Calculated properties

formula; symmetry; method; remark; total magnetic moment per atom [μB/atom]
Sr2BiCl; R-3m; r2SCAN+rVV10; -; 0.00
BeSe; P63/mmc; HSE06; -; 0.00
CaCeHg2; Fm-3m; r2SCAN; -; 0.00
OsBi2; Pnnm; HSE06; -; 0.00
ScPt2Si; Cmcm; r2SCAN; -; 0.00
Cs2LiScI6; Fm-3m; r2SCAN+rVV10; -; 0.00
Cd3BeTe4; P-43m; r2SCAN+rVV10; -; 0.00
LaCuZnP2; P3m1; r2SCAN; -; 0.00
La3In; P63/mmc; PBE; -; 0.00
antiperovskite Ce3AlN; Pm-3m; r2SCAN; the magnetic order is undecided; 0.54
CsPbBr3; Cmcm; r2SCAN+rVV10; -; 0.00
Sr2TaN3; C2/c; r2SCAN+rVV10; -; 0.00
Ba2YNbO6; I4/m; r2SCAN; -; 0.00
gamma TiAl; -; r2SCAN; -; 0.00
omeiite (OsAs2); -; r2SCAN; -; 0.00
cubic K2SiF6; Fm-3m; r2SCAN+rVV10; -; 0.00